DFT results

ordered ScAl0.25Ga0.75 (No. 8) by r²SCAN → shortest distance from Al to its first shell of neighbours 2.592 Å, longest distance from Al to its first shell of neighbours 3.024 Å